MnMgTe2 (space group P-4m2, No. 115) by HSE06 => optical dielectric constant 5.50, refractive index 2.34, n_max − n_min 0.019, below-bandgap Fresnel reflectance 0.162, αel 18.4 Å³ per formula unit
half-Heusler CoNbGe by r²SCAN => optical dielectric constant 20.5, ionic permittivity 11.4, refractive index 4.52, n_max − n_min 0.000, below-bandgap Fresnel reflectance 0.407, αel 9.43 Å³ per formula unit
KNO2 (space group Cm, No. 8) by HSE06 => optical dielectric constant 2.01, refractive index 1.42, n_max − n_min 0.218, below-bandgap Fresnel reflectance 0.030, αel 4.34 Å³ per formula unit [measured: KNO2 (R-3m): refractive index = 1.466 (at 589 nm, in the basal plane)]
U3O10H2 (space group P-1, No. 2) by r²SCAN => optical dielectric constant 4.05, ionic permittivity 7.76, refractive index 2.01, n_max − n_min 0.204, below-bandgap Fresnel reflectance 0.113, αel 26.0 Å³ per formula unit
YLa3O6 (space group Ia-3, No. 206) by HSE06 => optical dielectric constant 3.69, refractive index 1.92, n_max − n_min 0.000, below-bandgap Fresnel reflectance 0.099, αel 19.8 Å³ per formula unit
Co3BO7P (space group Cm, No. 8) by HSE06 => optical dielectric constant 3.16, refractive index 1.78, n_max − n_min 0.030, below-bandgap Fresnel reflectance 0.078, αel 13.2 Å³ per formula unit
TaLaBa2O6 (space group C2/m, No. 12) by r²SCAN => optical dielectric constant 4.31, ionic permittivity 34.2, refractive index 2.08, n_max − n_min 0.019, below-bandgap Fresnel reflectance 0.123, αel 20.3 Å³ per formula unit
CdHgMg2S4 (space group I-42m, No. 121) by HSE06 => optical dielectric constant 4.80, refractive index 2.19, n_max − n_min 0.024, below-bandgap Fresnel reflectance 0.139, αel 25.7 Å³ per formula unit
LaNbO4 (space group I41/a) by r²SCAN => optical dielectric constant 4.33, ionic permittivity 12.4, refractive index 2.08, n_max − n_min 0.049, below-bandgap Fresnel reflectance 0.123, αel 10.7 Å³ per formula unit [measured: LaNbO4 (C2/c): refractive index = 2.2 (at 589 nm, greatest principal value)]
Pr3Si2S8Br (space group C2/c, No. 15) by HSE06 => optical dielectric constant 5.38, refractive index 2.32, n_max − n_min 0.062, below-bandgap Fresnel reflectance 0.158, αel 47.7 Å³ per formula unit
ZnV2O2F8 (space group P-1) by HSE06 => optical dielectric constant 2.40, refractive index 1.55, n_max − n_min 0.027, below-bandgap Fresnel reflectance 0.046, αel 13.2 Å³ per formula unit
AgMnPdO4 (space group Imma) by r2SCAN+U and HSE06 => optical dielectric constant 7.50, ionic permittivity 5.31, refractive index 2.74, n_max − n_min 0.410, below-bandgap Fresnel reflectance 0.216, αel 13.9 Å³ per formula unit
SnAuF6 (space group P-1, No. 2) by r2SCAN+rVV10 and HSE06 => optical dielectric constant 2.53, ionic permittivity 3.37, refractive index 1.59, n_max − n_min 0.131, below-bandgap Fresnel reflectance 0.052, αel 9.20 Å³ per formula unit
Re2La3O10 (space group C2/m, No. 12) by r2SCAN and HSE06 => optical dielectric constant 5.53, ionic permittivity 18.9, refractive index 2.35, n_max − n_min 0.472, below-bandgap Fresnel reflectance 0.163, αel 28.8 Å³ per formula unit
SnMnMg2O6 (space group R3, No. 146) by HSE06 => optical dielectric constant 4.70, refractive index 2.17, n_max − n_min 0.030, below-bandgap Fresnel reflectance 0.136, αel 13.6 Å³ per formula unit
GaInNiO4 (space group Imma, No. 74) by HSE06 => optical dielectric constant 4.02, refractive index 2.00, n_max − n_min 0.034, below-bandgap Fresnel reflectance 0.112, αel 9.41 Å³ per formula unit